Computed values

According to r²SCAN, wurtzite AlN with Ga on 4.17% of the cation sites and Lu on 4.17% of the cation sites (stress-free, one quasi-random Al44Ga2Lu2N48 cell, single domain) (remark: not checked against measurements) has a piezoelectric coefficient e33 of 1.49 C/m2, a piezoelectric coefficient e31 of -0.58 C/m2, a piezoelectric coefficient e15 of -0.31 C/m2 and an effective piezoelectric stress coefficient e31,f of a clamped film of -1.04 C/m2.
According to r²SCAN, Hf0.5Zr0.5O2:Gd,Ta (12.5 and 12.5 cat%, respectively) in the monoclinic P21/c phase (stress-free, one quasi-random Hf12Zr12Gd4Ta4O64 cell) (remark: not checked against measurements) has an orientationally averaged ε∞ of 4.75.
According to ωB97M-V//ωB97X-D3(BJ), the product complex (PC) for the ligand exchange MoCl5(g) + SiH(CH3)3(g) → MoHCl4(g) + SiCl(CH3)3(g) (doublet) (remark: not checked against measurements) has an enthalpy at 298 K with respect to the infinitely separated reactants of -96.5 kJ/mol.
According to rev-vdW-DF2//r2SCAN+rVV10, the reaction [C6H6N]* + Ru(EtCp)2 → EtCp* + [C6H6N]Ru(EtCp) (Ru(EtCp)2 = bis(ethylcyclopentadienyl)ruthenium) at a full inhibitor layer of aniline (bound by aniline + OH* → C6H6N* + H2O; 4.2 per nm²) on Cu2O(100) slab with 5.6 bridge-bonded OH per nm² (native Cu oxide model) (1.43 nm² cell) (remark: not checked against measurements; a surface atom is drawn up, over an unknown barrier; from a constrained structure, not a true saddle) has an energy of the transition state with respect to the separated reactants of 4.73 eV and an ETS − EIS, with the adsorbed state as initial state (IS) of 5.35 eV.
At the B2GP-PLYP-D3(BJ)//ωB97X-D3(BJ) level, the gas-phase dissociative ionization e⁻ + WO2(NMe2) → WO2⁺ + NMe2 + 2 e⁻ (remark: not checked against measurements) shows a thermochemical reaction threshold ΔE(0 K) of 13.03 eV.
At the a collision-limit estimate on ωB97M(2)//PBE0-D3(BJ) level, the gas-phase reaction MgMe2 → MgMe + Me (remark: not checked against measurements) shows an upper bound on log10(k∞/s⁻¹) at 200 °C of -12.2, an upper bound on log10(k∞/s⁻¹) at 300 °C of -7.1 and an upper bound on log10(k∞/s⁻¹) at 400 °C of -3.5.
At the HSE06 on r2SCAN geometries level, an O atom (bonded to 2 In and 1 Ga at 1.89 to 2.18 Å) in amorphous In-Ga-Zn oxide (In:Ga:Zn = 1:2:1) (defect-free, quenched sample 2) (remark: such values missed their lab check; a learned potential made the glass) shows an oxygen-17 quadrupolar coupling C_Q of 6.27 MHz.
According to rev-vdW-DF2//r2SCAN+rVV10, the etch step (*Ge)3GeF + HF(g) → (*Ge)2GeF2 + *GeH (HF breaking the Ge-Ge back bond) on Ge(111), with one H on each top Ge atom (1.25 nm² cell) (remark: not checked against measurements) has an energy change on adsorption of the intact reactant (negative if bound) of -0.44 eV and a ΔE_rxn from isolated reactants to product of 0.34 eV.
At the r²SCAN level, Cl_i in Al3Ti [I4/mmm, tetragonal] (most stable site, Cl next to 3 Al and 2 Ti, host Al displaced off the lattice sites) shows a shortest chlorine-aluminum distance of 2.09 Å, a shortest chlorine-titanium distance of 2.29 Å and a distance from Cl to the nearest ideal Al lattice site (vacant) of 1.37 Å.
At the HISS level, model 2 of the a-SiO2/a-InGaZnO4 interface with a nearby oxygen vacancy (0.5 Å into the amorphous InGaZnO4 from interface 2) (remark: one site in one model; one charge is only metastable; the defect moves or rebonds away from this site; a lower structure may be missing; the same calculation in HSE06 missed its lab check) shows a thermodynamic charge-state transition energy (+2/+1) measured from the valence band top of amorphous InGaZnO4 of 5.05 eV.
At the RPBE//rev-vdW-DF2 level, an adlayer of CoCp on Al/Co-terminated CoAl(110) (1.6 nm² cell) (remark: not checked against measurements) shows a ΔEf per adsorbate at 0.6 nm^-2 vs. Co(s), CH4(g), H2(g), mean of 5.91 eV.
At the r2SCAN+rVV10 level, S-covered Cu(111) at a coverage of 4.6 S atoms/nm², starting from the clean surface (0.66 nm² cell) (remark: from a provisional projection) shows an initial mean ICOHP of intact Cu–Cu backbonds, surface Cu later bonded to 1 added S of -0.86 eV and a final-state average ICOHP of the unbroken back bonds to Cu of surface Cu atoms having 1 added S neighbours of -0.77 eV.
According to GGA-PBEsol, the (22-47) symmetric tilt boundary about the [1-100] axis in hexagonal close-packed Ru (remark: not checked against measurements) has an interfacial work of separation of 5.27 J/m2.
At the r²SCAN level, tetragonal (P42/nmc) HfO2 doped with 6.25 at.% Ti (cation basis) (clamped to the polar phase's (111) plane at -1% biaxial strain, in its own lowest orientation, one quasi-random Hf30Ti2O64 cell) (remark: the same calculation in r2SCAN+rVV10 missed its lab check; the tetragonal cell is distorted, and is tetragonal only on average; linear only in small fields) shows a tr(ε^S)/3 (static, relative) of 35.5, a clamped out-of-plane static dielectric constant, with the fourfold axis tilted about 55° from the normal of 30.9, a smallest principal component of the clamped static dielectric tensor of 18.2, an intermediate principal static dielectric constant (strain-clamped) of 36.5 and a highest principal static k value at fixed strain of 51.7.
At the LC-ωPBE-D3(BJ)/SMD//B3LYP-D4 level, the Ge(SiH3)(OH)2-H + H2O2 reaction (aqueous Ge-H oxidation, cluster model of SiGe) (3 further explicit waters, etchant at 1 mol/L, one-step oxidation) (remark: this method missed its lab check; B3LYP-D4 and ωB97M-V disagree, so the saddle may be misplaced; ωB97M-V's barriers for Ge and SiGe are far above those from measured etch rates) shows a Gibbs free energy of activation ΔG‡ at 25 °C for the greatest climb from the reactants or any previously reached minimum of 188.4 kJ/mol and a log10 of the Eyring rate constant per bond (s⁻¹) at 25 °C and 1 M etchant of -20.2.
At the HSE06 on r2SCAN geometries level, an O atom (bonded to 1 Ga and 2 Zn; 3.07 Å from the defect) at an O vacancy (charge 0; the missing O was bonded to 3 In and 1 Zn; nearest metals In at 1.7 Å, Zn at 1.7 Å, In at 2.3 Å, In at 2.6 Å and Ga at 3.6 Å) in non-crystalline InGaZnO4 (remark: such values missed their lab check; a learned potential made the glass) shows an oxygen-17 quadrupolar coupling C_Q of 5.50 MHz.
According to r2SCAN+rVV10, one Sn atom on free-standing monolayer 1H-MoTe2 with two Te vacancies, one in each face and as close as they can be (remark: not checked against measurements; leaving the opening costs more) has a permeation barrier across the sheet, referenced to the landing site of 0.52 eV.
At the DD-PBE0 on HSE06 geometries level, Cr on Si's site in α-quartz SiO2 [P3221] (charge -1, spin 3/2, about C2 symmetry, nucleus: O with 2 Si at 1.60 to 1.63 Å, 3.62 Å from the atom with the most spin, mean of 2 alike) shows a ¹⁷O A_iso of -0.54 MHz, an electron–nuclear dipolar coupling constant T for ¹⁷O (A∥ = A_iso + 2T) of -0.23 MHz, an e²qQ/h for ¹⁷O of -5.68 MHz and an integrated spin magnetization in the atom's Voronoi volume of 0.001 electrons.
At the r2SCAN+rVV10 level, P42/nmc tetragonal ZrO2, Lu on 6.25% of cation sites, compensating O vacancies on 1.56% of O sites (stress-free, one quasi-random Zr30Lu2O63 cell) shows an average Z*_Born(Lu) of 3.96 e, an average Z*_Born(Zr) of 5.42 e and an average Z*_Born(O) of -2.71 e.
At the r2SCAN+rVV10 level, the reaction InCH3(g) → InCH3* (adsorption of a growth species) on clean (11-20) AlN (1.07 nm² cell) shows a shortest bond from the adsorbed In to the surface's N of 2.32 Å, a shortest bond from the adsorbed In to the surface's Al of 2.78 Å and a shortest bond from the adsorbed C to the surface's Al of 2.11 Å.
At the HSE06 level, Cu_i in monoclinic HfO2 [P21/c, monoclinic] (charge +2, spin 1/2, about Ci symmetry, nucleus: O with 1 Cu at 1.91 Å and 3 Hf at 2.15 to 2.21 Å, 1.91 Å from the atom with the most spin, mean of 2 alike) shows a ¹⁷O A_iso of -40.0 MHz, an electron–nuclear dipolar coupling constant T for ¹⁷O (A∥ = A_iso + 2T) of -16.3 MHz, an e²qQ/h for ¹⁷O of -3.27 MHz, a quadrupolar asymmetry parameter ηQ of 0.88, an integrated spin magnetization in the atom's Voronoi volume of 0.090 electrons and a site-projected net spin of s character (PAW sphere) of 0.005 electrons.
According to r2SCAN + spin-orbit coupling + Boltzmann transport with a constant mean free path, CaPdPb [P-62m] (r2SCAN structure) (remark: not checked against measurements) has a Δρ⊥/ρ0 (orbital, averaged over three axes, Bλ = 100 T·nm) of 1.1 %, a Δρ⊥/ρ0 (orbital, averaged over three axes, Bλ = 1000 T·nm) of 30 %, a longitudinal orbital MR ratio [ρ(B) − ρ(0)]/ρ(0) at Bℓ = 100 T nm, three-axis mean of 0.33 % and a longitudinal orbital MR ratio [ρ(B) − ρ(0)]/ρ(0) at Bℓ = 1000 T nm, three-axis mean of 7.1 %.
At the r²SCAN level, 4H-SiC (P63mc) with N on 2.78% of the Si sites (1.3×10²¹ cm⁻³) (periodic array of neutral dopants, site beside 4 C (quasi-cubic), at the undoped r2SCAN lattice, site symmetry m, no spin-orbit coupling) (remark: not checked against measurements; another form is close in energy, and other methods may prefer it) shows a doped-to-undoped conduction band velocity ratio at the filling level for one electron per dopant, corrected for supercell band folding of 0.85, a Bloch spectral weight of the unfolded CB where EF would lie if each dopant donated one electron of 71 %, a N-derived fraction of the conduction band (CB) at the nominal Fermi level for one electron per impurity of 6.5 % and a percentage contribution of the replaced atom to the undoped conduction band, at the level it would fill to if each dopant gave one electron of 1.9 %.
According to RPBE on r2SCAN geometries, Y on Ta's site in amorphous TaN (mean over sites) (remark: not checked against measurements; a learned potential made the glass; some hops don't start from their lowest state; sites were chosen for an easy hop of the host's atom) has a binding energy of the solute–V_Ta pair at neighbouring sites (positive = bound) of 0.82 eV.